Simulation summary

In3 Sc2 Zn3 (P-6m2)
functional: r2SCAN
E_f: -0.29 eV per atom

ordered RhSn0.25Ge0.75 (Pm)
functional: r2SCAN
E_f: -0.51 eV per atom

Cs3PbCd2Cl9 (P-3m1)
functional: r2SCAN+rVV10
E_f: -1.85 eV per atom

Ga1 Rh4 Ti1 Zn2 (P4/mmm)
functional: r2SCAN
E_f: -0.78 eV per atom

N1 Sc6 Zr2 (C2/c)
functional: r2SCAN
E_f: -0.44 eV per atom

YPd4ZnAl2 (R-3m)
functional: r2SCAN
E_f: -0.81 eV per atom

Ga3 La3 Pd8 (C2/m)
functional: r2SCAN
E_f: -0.85 eV per atom

Ba2 Ge3 Zn6 (P-62m)
functional: r2SCAN
E_f: -0.36 eV per atom

Pt4 Y2 Zn5 (Fmmm)
functional: r2SCAN
E_f: -0.80 eV per atom

C17H12BrN3O6 (P-1)
functional: r2SCAN+rVV10
E_f: -0.06 eV per atom

KNa4I5 (Immm)
functional: r2SCAN+rVV10
E_f: -1.50 eV per atom

Co3 Cr1 Hf2 (R-3m)
functional: r2SCAN
E_f: -0.17 eV per atom